DFT results

interstitial O near the interface of amorphous HfO2 on amorphous Al2O3, 1.9 Å into the amorphous Al2O3 from interface 1, bonded to 1 Al + 2 Hf at charge +2, bonded to 2 Al + 1 Hf at charge -2, Fermi level at the VBM of amorphous HfO2, against O2 molecules | r2SCAN meta-GGA (remark: one site in one model; the defect moves or rebonds away from this site; not converged with the cell's size; its depth differs with its charge; not checked against measurements) | formation energy (q = +2) 0.21 eV | formation energy (q = -2) 3.53 eV
bare W(110), ordered monolayer of the carboxylic acid C13H26O2 (R-COOH → RCOO* + ½ H2, R = dodecyl) | BEEF-vdW on rev-vdW-DF2 geometries (remark: not checked against measurements; a small difference, which magnifies errors; at one density or more, a carboxylate has bent over, and binds through its carbon too) | energy change per molecule added on taking the packing density from 4.04 to 4.72 per nm² (negative if energy is released) -0.4 eV
B-diniobium pentoxide, interstitial nickel atom | HSE06 hybrid DFT (remark: a lower state may be missing; less sure for a partly filled d or f shell; a charge may not be stable; the host's gap is unsure; this method missed its lab check) | E(4+/3+) - E_VBM 0.82 eV | E_CBM - E(4+/3+) 3.27 eV | E(3+/2+) - E_VBM 1.05 eV | E_CBM - E(3+/2+) 3.04 eV | E(2+/1+) - E_VBM 3.87 eV | E_CBM - E(2+/1+) 0.21 eV
single manganese atom on the (111) face of iridium, unreacted adsorbed state | RPBE (remark: the same calculation in r2SCAN+rVV10 missed its lab check) | E_b = E_slab + E_atom − E_slab+atom 3.29 eV
Ru(0001)-p(2×2)-O (θ = 1/4, hcp sites), O atom (bonded to C; one of 3 alike) of intact adsorbed Cr(CO)6, adsorbate coverage of 0.99 per nm² | r²SCAN+rVV10 (remark: at best metastable, as a reacted form is lower) | oxygen–carbon bond length 1.14 Å | height relative to the topmost heavy atom of the surface before adsorption 3.1 Å
gas-phase Ni(acac)2 + HI → Ni(acac)I + Hacac, Hacac: acetylacetone (enol), acac: acetylacetonate | ωB97X-D3(BJ) | second reactant's reacting H–I bond length 1.61 Å | Mayer bond order of the second reactant's reacting hydrogen–iodine bond 0.99
zinc blende gallium monoarsenide, complex formed by a boron dopant on a gallium site and an oxygen dopant on an arsenic site, charge -1, Cs symmetry, local vibrational mode: the 3rd highest of 4 | r2SCAN meta-GGA | fractional contribution of the defect's boron atom to the kinetic energy of the mode 0.48 | fractional contribution of the defect's oxygen atom to the kinetic energy of the mode 0.45 | mode KE fraction on one Ga (1.98 Å from defect O) 0.03 | vibration angle of the defect's B atom from a ⟨100⟩ direction 0 °
amorphous ZrF4, reaction Zr* + 4 F* + CH3OH(g) → Zr vacancy + ZrF3(OCH3)(g) + HF(g) at a top Zr atom (originally bonded to 6 F), 1.39 nm² cell | HSE06-D3(BJ)//r²SCAN+rVV10 (remark: r2SCAN+rVV10 missed its lab check on which materials etch; one site of one small amorphous model) | energy of the overall reaction per atom removed 3.05 eV
wurtzite aluminium nitride, gold dopant on an aluminum site, charge +2, spin 1, about C3v symmetry, nucleus: N with 3 Al at 1.96 Å and 1 Au at 2.07 Å, 3.21 Å from the atom with the most spin | r²SCAN on HSE06 geometries | C_Q(¹⁴N) 5.91 MHz | net spin within the atom's Voronoi cell 0.034 electrons
gallium zinc oxide (amorphous, 1 Ga per 1 Zn), O atom (bonded to 1 Ga and 2 Zn; 2.78 Å from the defect) at interstitial H (charge -1; as H on metal; nearest metals Zn at 1.7 Å, Zn at 1.8 Å, Zn at 2.3 Å, Zn at 2.4 Å and Zn at 2.7 Å) | r2SCAN meta-GGA (remark: not checked against measurements; a learned potential made the glass; usually not the lowest form at this charge; includes a lasting rearrangement of the glass; without the cell's charged background, about 0.2 eV higher per unit of positive charge; with the core hole its sign may differ) | initial-state oxygen 1s core-electron binding energy minus its mean value in the film without defects -0.39 eV | O 1s binding energy shift in the initial-state approximation, relative to the same atom without the defect 0.03 eV
MFM capacitor at 0 V (ferroelectric: Pca21 Hf₀.₅Zr₀.₅O₂ (111), both electrodes: Rh (111)), 6 cation planes thick, ordered alloy, fcc Rh strained to fit the film, abrupt single-domain model, polarization counted from cubic fluorite, with 1/2 O removed and 1/2 N added for each outermost cation at its top interface, polarized toward the top interface | RPBE on r²SCAN+rVV10 geometries (remark: not checked against measurements; includes any change in the interface's reconstruction) | energy change from the stoichiometric interface (relative to O2 and N2 at 0 K, uncorrected) 2.43 eV per O replaced
monoclinic zirconium(IV) oxide, cobalt dopant on a zirconium site, charge +1, spin 2, about C1 symmetry, nucleus: O with 1 Co at 1.73 Å and 2 Zr at 2.25 to 2.26 Å, 1.73 Å from the atom with the most spin | HSE06 hybrid DFT (remark: a lower, rearranged state exists; the ground state is unsure) | ¹⁷O principal hyperfine coupling constant (smallest in magnitude) 0.20 MHz | intermediate-magnitude principal value of the ¹⁷O hyperfine tensor -7.86 MHz | oxygen-17 hyperfine interaction tensor eigenvalue farthest from zero -28.2 MHz | core contribution to the ¹⁷O Fermi contact term 11.8 MHz
ZnInGaO₄ (IGZO) [R3m, rhombohedral], manganese dopant on a zinc site, ordered approximant, +1 charged defect, 4 unpaired e⁻, excl. free-carrier scattering, directional avg. | HSE06 (partly with r²SCAN force constants) + T-matrix and Boltzmann transport (remark: the same calculation in r2SCAN missed its lab check on dopants that give free carriers; the defect's scattering is probably a little low; leaves out scattering by the defect's spin or reorientation; the real, disordered material conducts heat much less well) | n_defect for a 10% reduction in κ_L at 300 K 1.1e+20 cm⁻³
NiSi(010) surface step CH₂N(ad) → CH₂(ad) + N(ad) (Ni/Si-terminated, cell edges b < a < c) | rev-vdW-DF2 | d_TS(C-N), breaking bond 2.27 Å | absolute value of the transition-state imaginary frequency, frozen slab 334 cm^-1 | net adsorbate charge at the transition state from Bader analysis -2.27 e | E_ZPE(TS) − E_ZPE(IS) -0.12 eV
Rh at the [001] Σ13 (510) symmetric tilt grain boundary in bcc Mo, Γ = 1/0.76 atoms/nm² | DFT (PBEsol) (remark: only its sign in r2SCAN was checked against measurements) | Rice-Wang ΔW_sep per solute, most favorable free-surface site on either side of the fracture (< 0 embrittling) -0.77 eV
gallium zinc oxide (amorphous, 2 Ga per 1 Zn), Ga atom (bonded to 4 O; 3.78 Å from the defect) at an O vacancy with one H 3.5 Å away (charge -1; as H on metal; the missing O was bonded to 2 Ga and 1 Zn; the metals nearest to the vacant site are Ga at 1.3 Å, Ga at 1.8 Å, Zn at 2.1 Å, Ga at 3.2 Å and Ga at 3.5 Å) | HSE06 on r²SCAN geometries (remark: such values missed their lab check; a learned potential made the glass; metals trap two of the electrons; the sign means little, as η is near 1) | quadrupole interaction constant C_Q of the ⁷¹Ga nucleus -14.8 MHz
gas-phase dissociative electron attachment e⁻ + NbCl4(NEtMe) → NbCl4⁻ + NEtMe | PBE0-D3(BJ)//ωB97X-D3(BJ) (remark: not checked against measurements) | thermochemical onset at 0 K -0.13 eV
CH₃CHCH₂* → CH₃CHCH* + H* on the Si/Ti-terminated C54-TiSi₂(131) surface (lattice parameters a < b < c) | rev-vdW-DF2 (remark: this method missed its lab check) | intrinsic activation energy of the surface step, from the adsorbed reactant 0.83 eV | apparent activation energy relative to the gas-phase reactant -0.46 eV
CH3C(CH)O adsorbed on Pt(111) | optB88-vdW//rev-vdW-DF2 (remark: the same calculation in rev-vdW-DF2 missed its lab check) | formation energy referenced to gas-phase CH₄, H₂O and H₂ 2.68 eV
tetragonal (P42/nmc) Hf₀.₅Zr₀.₅O₂:Zn with Zn at a cation-site fraction of 3.12% and compensating V_O at an O-site fraction of 1.56%, epitaxial constraint: polar phase (111), biaxial strain +2%, orientation of lowest energy for this phase, 1 SQS, Zr₁₆Hf₁₅ZnO₆₃ | r²SCAN+rVV10 (remark: the tetragonal cell is distorted, and is tetragonal only on average) | average effective coordination number of Zn 3.6 | mean bond length of zinc atoms 1.967 Å | average effective coordination number of Hf 6.5 | mean bond length of hafnium atoms 2.127 Å | average effective coordination number of Zr 6.4 | mean bond length of zirconium atoms 2.144 Å
β-Si3N4(0001) with 6.0 NH2 and 6.0 NH per nm², reaction N-WCl4* + N2H4 → N-WCl3(NHNH2)* + HCl (co-reactant's ligand exchange; following N-H* + WCl5 → N-WCl4* + HCl; the grafted W is bonded to one N of the surface; one surface proton has also moved), 1.50 nm² cell | transition-state theory on ωB97M-V//r²SCAN+rVV10 (remark: r2SCAN+rVV10 missed its lab check on barriers; a lower path may exist; the products lie above the transition state) | common logarithm of the rate constant in s⁻¹ for the adsorbed reactant to cross the barrier at 400 °C 5.2
Li-doped monoclinic Hf₀.₅Zr₀.₅O₂ (P21/c) with Li on 6.25% of cation sites and charge-compensating vacancies on 4.69% of O sites, σ = 0, single SQS configuration, Hf₁₅Zr₁₅Li₂O₆₁ | r²SCAN+rVV10 | mean atomic charge of Li from Bader analysis 0.91 e | mean atomic charge of Hf from Bader analysis 2.71 e | mean atomic charge of Zr from Bader analysis 2.67 e | mean atomic charge of O from Bader analysis -1.35 e
anatase TiO2 with 1 Gd for Ti and 1 Ta for Ti in 16 formula units, lowest arrangement found, stress-free, space group P1 | DFT (PBEsol) (remark: not checked against measurements) | lowest Γ-point optical phonon frequency (48-atom cell, no LO-TO splitting) 53 cm^-1 | highest Γ-point optical phonon frequency (48-atom cell, without LO-TO splitting) 864 cm^-1
hydroxylated α-Al2O3(0001), with 15.3 bridging OH per nm², band of the antisymmetric Al-O stretch of O bonded to two Al and Hf (mixed with the skeletal bend at Hf bonded to Cl and three O; 3 modes per cell) at the reacting site after the step O-H* + (O)2HfCl2* → (O)3HfCl* + HCl (earlier: HfCl4 binds at O-H and loses Cl as HCl, then the grafted group loses Cl as HCl to another O-H), 1.4 nm² cell | r²SCAN+rVV10 (remark: not checked against measurements; the product may have lower forms; less sure, as it couples to atoms that were held) | surface-normal component of the infrared intensity per cell 4.5 km/mol